Rb2PdSe2 in Immm, (010) surface, ending in Se over Rb2Pd by r2SCAN+rVV10 → surface formation energy 0.59 J/m^2
BaCu2Sb2 in I4/mmm, Vac_Sb (q = 0) center, Wyckoff 4d, x = 0, y = 0.5, z = 0.25, antimony-rich growth conditions by DFT-r2SCAN → defect formation energy 0.79 eV
BaAg2MgV2O8 in P-3, La_Ba center by DFT-HSE06 → (1+/0) level relative to the valence band maximum 3.13 eV, (1+/0) level's depth below the conduction band minimum 1.30 eV
Zn9Ga2Al in P4/mmm, Vac_Zn (q = 0) center, in the zinc-rich limit, 2e position at fractional coordinates 0, 0.5, 0.5 by DFT-r2SCAN → defect formation energy 0.17 eV
CuAuGa2O4 in P-6m2, Si_Ga center by DFT-HSE06 (remark: further charges may be stable) → (1+/0) level relative to the valence band maximum 1.44 eV, (1+/0) level's depth below the conduction band minimum 0.05 eV
MoO3 in Pna21, N_O center, 4a (0.2, 0.29, 0.46) by r2SCAN with HSE06 band edges → number of unpaired spins in charge state +3 0.00, number of unpaired spins in charge state +2 1, number of unpaired spins in charge state +1 0.00, number of unpaired spins in charge state -1 0.00
(H3O)2ZrF6(11-2) in C2/c, top layer F, then H by r2SCAN+rVV10 → surface formation energy 0.40 J/m^2
CaAg2IrF8(10-1) in P2/m, top layer 2 F, then F by DFT-r2SCAN → outward displacement of the outermost F atoms relative to the slab centre 0.09 Å